PET-OMAD-S (machine-learned potential) run on Ta2RuPt [No. 139] finished: V/N = 16 Å³ per atom
PET-MAD-S 1.6 (machine-learned potential) run on Ge2SiC [No. 115], -1% uniaxial strain along [001] finished: V/N = 16 Å³ per atom